When a free pair of neutral oxygen and iron atoms (energy: CM frame, scattering: classical, potential: repulsive part, state: lowest found) is calculated with scalar-relativistic MP2 (remark: not checked against measurements; far from CCSD(T), as second order isn't enough), the σ_MT(E = 100 eV) is 1.92 Å², the σ_MT(E = 300 eV) is 1.15 Å², the σ_MT(E = 1000 eV) is 0.585 Å² and the σ_MT(E = 3000 eV) is 0.252 Å².
We ran PBEsol at r²SCAN's lattice on the Hᵢ–Ti_Si complex in beta-N₄Si₃ (P6₃/m) (charge -1, Cs symmetry, local vibrational mode: the 3rd highest of 8) and found that its wave number within the harmonic approximation is 1340 cm-1.
We ran LAK on r²SCAN geometries on a Ga atom (neighbours O at 1.80, 1.85, 1.85 and 1.88 Å; nearest metal Zn at 2.94 Å; 2.54 Å from the defect) at interstitial H (charge 0; as H on metal; nearest metals Zn at 1.7 Å, Zn at 1.7 Å, Ga at 2.5 Å, Zn at 2.9 Å and In at 3.4 Å) in amorphous mixed oxide of indium, gallium and zinc in the atomic proportions 1:3:6 (remark: a learned potential made the glass; the structure isn't a minimum in HSE06; the isotropic part lacks core polarization; this form is never the stable one in HSE06) and found that its A_iso(⁶⁹Ga) is -34.7 MHz, its principal value of A(⁶⁹Ga) with the smallest magnitude is -33.8 MHz, its intermediate-magnitude ⁶⁹Ga A-tensor principal component is -34.7 MHz and its ⁶⁹Ga hyperfine principal value (largest in magnitude) is -35.6 MHz.
When the second intermediate in the aqueous cleavage of the Si-Ge bond of SiH2(GeH3)-GeH3 (a cluster model of SiGe) by OH⁻ with N(CH3)4⁺ (3 further explicit waters, etchant at 1 mol/L, its parts already together, associative path; at this point: with the bond broken and a new group on the center) is calculated with B3LYP-D4/C-PCM, the Si(central)–Ge(leaving) bond length is 7.618 Å, the internuclear separation R(Si–O) of the new bond is 1.661 Å and the new bond–leaving group bond angle is 46 °.